{"compound": "non-crystalline Ga-Zn oxide of metal composition Ga:Zn = 2:1", "system": "Zn atom (neighbours O at 1.85, 1.89 and 1.91 Å; nearest metal Ga at 2.89 Å; 4.3 Å from the defect) at an O vacancy (charge +1; the missing O was bonded to 3 Ga; nearest metals Ga at 1.9 Å, Ga at 2.1 Å, Ga at 2.4 Å, Ga at 2.8 Å and Zn at 3.1 Å)", "method": "LAK on r2SCAN geometries", "remark": "not checked against measurements; a learned potential made the glass; the isotropic part lacks core polarization; this form is never the stable one in HSE06", "a_iso(⁶⁷Zn) [MHz]": 17.2, "principal value of A(⁶⁷Zn) with the smallest magnitude [MHz]": 16.6, "principal ⁶⁷Zn HFCC (middle in magnitude) [MHz]": 17.0, "zinc-67 principal hyperfine parameter A of largest magnitude [MHz]": 17.9}
{"compound": "amorphous InGaZnO₄", "system": "Zn atom (neighbours O at 1.88, 1.92, 1.98 and 2.18 Å; nearest metal In at 3.00 Å; 1.92 Å from the defect) at an O vacancy (charge +1; the missing O was bonded to 1 In and 3 Zn; nearest metals Zn at 1.9 Å, Zn at 2.0 Å, In at 2.2 Å, Zn at 2.4 Å and Ga at 3.4 Å)", "method": "HSE06 on r2SCAN geometries", "remark": "not checked against measurements; a learned potential made the glass; it may ionize in a larger cell; the isotropic part lacks core polarization; this form is never the stable one in HSE06", "a_iso(⁶⁷Zn) [MHz]": 34.6, "principal value of A(⁶⁷Zn) with the smallest magnitude [MHz]": 32.8, "principal ⁶⁷Zn HFCC (middle in magnitude) [MHz]": 33.0, "zinc-67 principal hyperfine parameter A of largest magnitude [MHz]": 37.9}
{"compound": "amorphous In-Ga-Zn oxide (In:Ga:Zn = 1:1:2)", "system": "Zn atom (neighbours O at 2.03, 2.03, 2.07, 2.19 and 2.23 Å; H at 1.78 Å; nearest metal In at 3.13 Å; 1.78 Å from the defect) at interstitial H (charge 0; as H on metal; nearest metals Zn at 1.8 Å, Ga at 2.7 Å, Zn at 2.9 Å, In at 2.9 Å and In at 3.2 Å)", "method": "r2SCAN meta-GGA", "remark": "a learned potential made the glass; the structure isn't a minimum in HSE06; the isotropic part lacks core polarization; this form is never the stable one in HSE06", "a_iso(⁶⁷Zn) [MHz]": -1.5, "principal value of A(⁶⁷Zn) with the smallest magnitude [MHz]": -11.2, "principal ⁶⁷Zn HFCC (middle in magnitude) [MHz]": -12.8, "zinc-67 principal hyperfine parameter A of largest magnitude [MHz]": 19.5}
{"compound": "amorphous Ga-Zn oxide (Ga:Zn = 1:5)", "system": "Zn atom (neighbours O at 1.96, 1.99, 2.13 and 2.22 Å; H at 1.86 Å; nearest metal Zn at 2.77 Å; 1.86 Å from the defect) at an O vacancy holding one H (charge 0; as H on metal; the missing O was bonded to 4 Zn; nearest metals Zn at 1.9 Å, Zn at 1.9 Å, Zn at 1.9 Å, Zn at 2.7 Å and Zn at 2.9 Å)", "method": "HSE06 on r2SCAN geometries", "remark": "not checked against measurements; a learned potential made the glass; it may ionize in a larger cell; the isotropic part lacks core polarization; this form is never the stable one in HSE06", "a_iso(⁶⁷Zn) [MHz]": 36.0, "principal value of A(⁶⁷Zn) with the smallest magnitude [MHz]": 33.9, "principal ⁶⁷Zn HFCC (middle in magnitude) [MHz]": 34.6, "zinc-67 principal hyperfine parameter A of largest magnitude [MHz]": 39.5}
{"compound": "amorphous mixed oxide of indium, gallium and zinc in the atomic proportions 1:1:4", "system": "Zn atom (neighbours O at 1.96, 2.00 and 2.07 Å; nearest metal Zn at 2.71 Å; 1.64 Å from the defect) with the most spin in its sphere at an O vacancy (charge +1; the missing O was bonded to 1 In and 2 Zn; nearest metals Zn at 1.6 Å, Zn at 1.7 Å, Zn at 2.7 Å, In at 3.0 Å and In at 3.1 Å)", "method": "LAK on r2SCAN geometries", "remark": "not checked against measurements; a learned potential made the glass; it may ionize in a larger cell; the isotropic part lacks core polarization; this form is never the stable one in HSE06", "a_iso(⁶⁷Zn) [MHz]": 348, "principal value of A(⁶⁷Zn) with the smallest magnitude [MHz]": 336, "principal ⁶⁷Zn HFCC (middle in magnitude) [MHz]": 338, "zinc-67 principal hyperfine parameter A of largest magnitude [MHz]": 369}
{"compound": "amorphous mixed oxide of indium, gallium and zinc in the atomic proportions 1:3:6", "system": "Zn atom (neighbours O at 1.94, 1.94, 2.02 and 2.27 Å; nearest metal Ga at 3.01 Å; 4.87 Å from the defect) at an O vacancy (charge +1; the missing O was bonded to 1 Ga and 2 Zn; nearest metals Zn at 1.6 Å, Ga at 1.8 Å, Zn at 2.4 Å, Zn at 2.6 Å and Ga at 2.8 Å)", "method": "HSE06 on r2SCAN geometries", "remark": "not checked against measurements; a learned potential made the glass; the isotropic part lacks core polarization; this form is never the stable one in HSE06", "a_iso(⁶⁷Zn) [MHz]": 7.5, "principal value of A(⁶⁷Zn) with the smallest magnitude [MHz]": 6.6, "principal ⁶⁷Zn HFCC (middle in magnitude) [MHz]": 7.3, "zinc-67 principal hyperfine parameter A of largest magnitude [MHz]": 8.7}
{"compound": "non-crystalline In-Zn oxide of metal composition In:Zn = 1:3", "system": "Zn atom (neighbours O at 1.92, 1.93 and 2.03 Å; nearest metal Zn at 2.59 Å; 1.8 Å from the defect) with the most spin in its sphere at an O vacancy (charge +1; the missing O was bonded to 2 In and 2 Zn; nearest metals Zn at 1.8 Å, Zn at 2.3 Å, In at 2.4 Å, In at 2.6 Å and Zn at 2.8 Å)", "method": "LAK on r2SCAN geometries", "remark": "not checked against measurements; a learned potential made the glass; it may ionize in a larger cell; the isotropic part lacks core polarization; this form is never the stable one in HSE06", "a_iso(⁶⁷Zn) [MHz]": 367, "principal value of A(⁶⁷Zn) with the smallest magnitude [MHz]": 356, "principal ⁶⁷Zn HFCC (middle in magnitude) [MHz]": 357, "zinc-67 principal hyperfine parameter A of largest magnitude [MHz]": 388}
{"compound": "amorphous mixed oxide of indium, gallium and zinc in the atomic proportions 2:1:3", "system": "Zn atom (neighbours O at 1.88, 1.93 and 1.99 Å; H at 1.61 Å; nearest metal In at 2.94 Å; 1.61 Å from the defect) at interstitial H (charge 0; as H on metal; nearest metals Zn at 1.6 Å, Zn at 1.7 Å, Zn at 1.9 Å, Zn at 3.2 Å and Zn at 3.2 Å)", "method": "LAK on r2SCAN geometries", "remark": "a learned potential made the glass; the structure isn't a minimum in HSE06; the isotropic part lacks core polarization; this form is never the stable one in HSE06", "a_iso(⁶⁷Zn) [MHz]": 28.0, "principal value of A(⁶⁷Zn) with the smallest magnitude [MHz]": 16.8, "principal ⁶⁷Zn HFCC (middle in magnitude) [MHz]": 20.0, "zinc-67 principal hyperfine parameter A of largest magnitude [MHz]": 47.2}
{"compound": "non-crystalline Ga-Zn oxide of metal composition Ga:Zn = 1:2", "system": "Zn atom (neighbours O at 1.90, 1.95, 2.11 and 2.36 Å; H at 1.62 Å; nearest metal Zn at 2.83 Å; 1.62 Å from the defect) at interstitial H (charge 0; as H on metal; nearest metals Zn at 1.6 Å, Zn at 1.7 Å, Ga at 2.6 Å, Zn at 2.7 Å and Zn at 2.9 Å)", "method": "r2SCAN meta-GGA", "remark": "a learned potential made the glass; the structure isn't a minimum in HSE06; the isotropic part lacks core polarization; this form is never the stable one in HSE06", "a_iso(⁶⁷Zn) [MHz]": 27.6, "principal value of A(⁶⁷Zn) with the smallest magnitude [MHz]": 15.7, "principal ⁶⁷Zn HFCC (middle in magnitude) [MHz]": 27.7, "zinc-67 principal hyperfine parameter A of largest magnitude [MHz]": 39.4}
{"compound": "amorphous mixed oxide of indium, gallium and zinc in the atomic proportions 5:1:6", "system": "Zn atom (neighbours O at 1.87, 1.88 and 1.92 Å; nearest metal Zn at 3.03 Å; 2.02 Å from the defect) at an O vacancy (charge +1; the missing O was bonded to 1 In, 1 Ga and 2 Zn; nearest metals Ga at 1.7 Å, Zn at 1.8 Å, Zn at 2.0 Å, In at 2.6 Å and Zn at 3.3 Å)", "method": "LAK on r2SCAN geometries", "remark": "not checked against measurements; a learned potential made the glass; the isotropic part lacks core polarization; this form is never the stable one in HSE06", "a_iso(⁶⁷Zn) [MHz]": 2.5, "principal value of A(⁶⁷Zn) with the smallest magnitude [MHz]": -0.9, "principal ⁶⁷Zn HFCC (middle in magnitude) [MHz]": -2.2, "zinc-67 principal hyperfine parameter A of largest magnitude [MHz]": 10.6}
{"compound": "amorphous In-Zn oxide (In:Zn = 1:1)", "system": "Zn atom (neighbours O at 1.92, 1.97, 2.00 and 2.12 Å; H at 1.76 Å; nearest metal Zn at 2.88 Å; 1.76 Å from the defect) at interstitial H (charge 0; as H on metal; nearest metals Zn at 1.8 Å, Zn at 1.8 Å, In at 3.6 Å, In at 3.6 Å and Zn at 3.6 Å)", "method": "HSE06 on r2SCAN geometries", "remark": "a learned potential made the glass; the isotropic part lacks core polarization; this form is never the stable one in HSE06", "a_iso(⁶⁷Zn) [MHz]": -65.1, "principal value of A(⁶⁷Zn) with the smallest magnitude [MHz]": -54.5, "principal ⁶⁷Zn HFCC (middle in magnitude) [MHz]": -58.2, "zinc-67 principal hyperfine parameter A of largest magnitude [MHz]": -82.5}
{"compound": "non-crystalline Ga-Zn oxide of metal composition Ga:Zn = 1:1", "system": "Zn atom (neighbours O at 1.89, 1.93, 1.97 and 2.03 Å; nearest metal Zn at 2.96 Å; 5.11 Å from the defect) at an O vacancy holding one H (charge 0; as H on metal; the missing O was bonded to 2 Ga and 1 Zn; nearest metals Ga at 1.9 Å, Ga at 1.9 Å, Zn at 2.0 Å, Ga at 3.6 Å and Ga at 3.6 Å)", "method": "LAK on r2SCAN geometries", "remark": "not checked against measurements; a learned potential made the glass; it may ionize in a larger cell; the isotropic part lacks core polarization; this form is never the stable one in HSE06", "a_iso(⁶⁷Zn) [MHz]": 14.5, "principal value of A(⁶⁷Zn) with the smallest magnitude [MHz]": 13.0, "principal ⁶⁷Zn HFCC (middle in magnitude) [MHz]": 13.9, "zinc-67 principal hyperfine parameter A of largest magnitude [MHz]": 16.7}
{"compound": "non-crystalline In-Zn oxide of metal composition In:Zn = 1:2", "system": "Zn atom (neighbours O at 1.93, 1.97 and 1.99 Å; nearest metal Zn at 2.85 Å; 1.74 Å from the defect) with the most spin in its sphere at an O vacancy (charge +1; the missing O was bonded to 2 In and 1 Zn; nearest metals Zn at 1.7 Å, In at 2.1 Å, In at 2.1 Å, Zn at 2.9 Å and Zn at 3.2 Å)", "method": "HSE06 on r2SCAN geometries", "remark": "not checked against measurements; a learned potential made the glass; the isotropic part lacks core polarization; this form is never the stable one in HSE06", "a_iso(⁶⁷Zn) [MHz]": 156, "principal value of A(⁶⁷Zn) with the smallest magnitude [MHz]": 148, "principal ⁶⁷Zn HFCC (middle in magnitude) [MHz]": 149, "zinc-67 principal hyperfine parameter A of largest magnitude [MHz]": 171}
{"compound": "amorphous mixed oxide of indium, gallium and zinc in the atomic proportions 1:2:1", "system": "Zn atom (neighbours O at 1.94, 1.97, 2.01 and 2.05 Å; nearest metal In at 2.96 Å; 4.78 Å from the defect) at an O vacancy holding two H (charge +1; as H2; the missing O was bonded to 1 In, 1 Ga and 1 Zn; nearest metals Ga at 2.0 Å, Zn at 2.0 Å, In at 2.9 Å, Ga at 3.1 Å and Ga at 3.2 Å)", "method": "LAK on r2SCAN geometries", "remark": "not checked against measurements; a learned potential made the glass; the isotropic part lacks core polarization; this form is never the stable one in HSE06", "a_iso(⁶⁷Zn) [MHz]": 12.0, "principal value of A(⁶⁷Zn) with the smallest magnitude [MHz]": 11.2, "principal ⁶⁷Zn HFCC (middle in magnitude) [MHz]": 11.5, "zinc-67 principal hyperfine parameter A of largest magnitude [MHz]": 13.2}
{"compound": "non-crystalline In-Zn oxide of metal composition In:Zn = 1:5", "system": "Zn atom (neighbours O at 2.06, 2.07, 2.07, 2.11 and 2.23 Å; nearest metal Zn at 2.81 Å; 4.23 Å from the defect) at an O vacancy (charge +1; the missing O was bonded to 3 In; nearest metals In at 2.0 Å, In at 2.0 Å, In at 2.2 Å, Zn at 3.2 Å and Zn at 3.2 Å)", "method": "LAK on r2SCAN geometries", "remark": "not checked against measurements; a learned potential made the glass; it may ionize in a larger cell; the isotropic part lacks core polarization; this form is never the stable one in HSE06", "a_iso(⁶⁷Zn) [MHz]": 7.8, "principal value of A(⁶⁷Zn) with the smallest magnitude [MHz]": 7.1, "principal ⁶⁷Zn HFCC (middle in magnitude) [MHz]": 7.4, "zinc-67 principal hyperfine parameter A of largest magnitude [MHz]": 9.0}
{"compound": "non-crystalline Ga-Zn oxide of metal composition Ga:Zn = 5:1", "system": "Zn atom (neighbours O at 1.88, 1.89 and 2.03 Å; nearest metal Ga at 3.02 Å; 3.93 Å from the defect) at an O vacancy (charge +1; the missing O was bonded to 3 Ga; nearest metals Ga at 1.6 Å, Ga at 1.7 Å, Ga at 2.6 Å, Ga at 3.3 Å and Ga at 3.4 Å)", "method": "HSE06 on r2SCAN geometries", "remark": "not checked against measurements; a learned potential made the glass; the structure isn't a minimum in HSE06; the isotropic part lacks core polarization; this form is never the stable one in HSE06", "a_iso(⁶⁷Zn) [MHz]": -4.4, "principal value of A(⁶⁷Zn) with the smallest magnitude [MHz]": -3.9, "principal ⁶⁷Zn HFCC (middle in magnitude) [MHz]": -4.4, "zinc-67 principal hyperfine parameter A of largest magnitude [MHz]": -5.0}
{"compound": "amorphous mixed oxide of indium, gallium and zinc in the atomic proportions 5:1:3", "system": "Zn atom (neighbours O at 1.94, 2.01 and 2.14 Å; nearest metal Ga at 2.87 Å; 2.02 Å from the defect) with the most spin in its sphere at an O vacancy (charge +1; the missing O was bonded to 2 In and 2 Zn; nearest metals Zn at 2.0 Å, Zn at 2.0 Å, In at 2.5 Å, In at 2.7 Å and Zn at 2.8 Å)", "method": "HSE06 on r2SCAN geometries", "remark": "not checked against measurements; a learned potential made the glass; it may ionize in a larger cell; the isotropic part lacks core polarization; this form is never the stable one in HSE06", "a_iso(⁶⁷Zn) [MHz]": 365, "principal value of A(⁶⁷Zn) with the smallest magnitude [MHz]": 356, "principal ⁶⁷Zn HFCC (middle in magnitude) [MHz]": 357, "zinc-67 principal hyperfine parameter A of largest magnitude [MHz]": 381}
{"compound": "amorphous In-Zn oxide (In:Zn = 2:1)", "system": "Zn atom (neighbours O at 1.85, 1.86 and 1.92 Å; nearest metal Zn at 3.07 Å; 2.48 Å from the defect) at an O vacancy (charge +1; the missing O was bonded to 1 In and 3 Zn; nearest metals Zn at 1.9 Å, Zn at 2.4 Å, In at 2.4 Å, Zn at 2.5 Å and In at 3.3 Å)", "method": "r2SCAN meta-GGA", "remark": "not checked against measurements; a learned potential made the glass; the isotropic part lacks core polarization; this form is never the stable one in HSE06", "a_iso(⁶⁷Zn) [MHz]": 24.0, "principal value of A(⁶⁷Zn) with the smallest magnitude [MHz]": 19.6, "principal ⁶⁷Zn HFCC (middle in magnitude) [MHz]": 20.1, "zinc-67 principal hyperfine parameter A of largest magnitude [MHz]": 32.2}
{"compound": "amorphous mixed oxide of indium, gallium and zinc in the atomic proportions 2:1:1", "system": "Zn atom (neighbours O at 1.89, 1.90 and 1.97 Å; nearest metal In at 2.97 Å; 1.92 Å from the defect) at an O vacancy (charge +1; the missing O was bonded to 3 In and 1 Zn; nearest metals Zn at 1.9 Å, In at 2.0 Å, In at 2.4 Å, In at 2.7 Å and Zn at 3.5 Å)", "method": "HSE06 on r2SCAN geometries", "remark": "not checked against measurements; a learned potential made the glass; the isotropic part lacks core polarization; this form is never the stable one in HSE06", "a_iso(⁶⁷Zn) [MHz]": 48.9, "principal value of A(⁶⁷Zn) with the smallest magnitude [MHz]": 41.4, "principal ⁶⁷Zn HFCC (middle in magnitude) [MHz]": 43.0, "zinc-67 principal hyperfine parameter A of largest magnitude [MHz]": 62.2}
{"compound": "amorphous mixed oxide of indium, gallium and zinc in the atomic proportions 2:1:2", "system": "Zn atom (neighbours O at 1.90 and 1.98 Å; H at 1.61 Å; nearest metal In at 2.82 Å; 1.61 Å from the defect) at an O vacancy holding one H (charge 0; as H on metal; the missing O was bonded to 2 In and 1 Zn; nearest metals Zn at 1.8 Å, In at 2.1 Å, In at 2.4 Å, Zn at 2.9 Å and Ga at 3.6 Å)", "method": "r2SCAN meta-GGA", "remark": "not checked against measurements; a learned potential made the glass; the isotropic part lacks core polarization; this form is never the stable one in HSE06", "a_iso(⁶⁷Zn) [MHz]": 129, "principal value of A(⁶⁷Zn) with the smallest magnitude [MHz]": 117, "principal ⁶⁷Zn HFCC (middle in magnitude) [MHz]": 119, "zinc-67 principal hyperfine parameter A of largest magnitude [MHz]": 151}
{"compound": "amorphous mixed oxide of indium, gallium and zinc in the atomic proportions 1:3:2", "system": "Zn atom (neighbours O at 1.90, 1.91, 2.05 and 2.11 Å; nearest metal Ga at 2.69 Å; 1.44 Å from the defect) at an O vacancy (charge +1; the missing O was bonded to 2 Ga and 2 Zn; nearest metals Zn at 1.4 Å, Ga at 1.8 Å, Zn at 2.3 Å, Ga at 2.3 Å and Ga at 3.4 Å)", "method": "HSE06 on r2SCAN geometries", "remark": "not checked against measurements; a learned potential made the glass; the isotropic part lacks core polarization; this form is never the stable one in HSE06", "a_iso(⁶⁷Zn) [MHz]": 60.4, "principal value of A(⁶⁷Zn) with the smallest magnitude [MHz]": 50.4, "principal ⁶⁷Zn HFCC (middle in magnitude) [MHz]": 54.3, "zinc-67 principal hyperfine parameter A of largest magnitude [MHz]": 76.5}